Calculated properties

When a Zn atom (bonded to 3 O; 3.34 Å from the defect) at an O vacancy with one H 2.9 Å away (charge -1; as H on metal; the missing O was bonded to 1 Ga and 2 Zn; the metals nearest to the vacant site are Ga at 1.5 Å, Zn at 1.7 Å, Zn at 1.8 Å, Zn at 2.7 Å and Ga at 3.3 Å) in amorphous oxide with a metal composition of In:Ga:Zn = 1:3:6 is calculated with LAK on r2SCAN geometries (remark: such values missed their lab check; a learned potential made the glass; metals trap two of the electrons, and in HSE06 such forms are almost never as stable as charge +1), the ⁶⁷Zn C_Q is 57.4 MHz.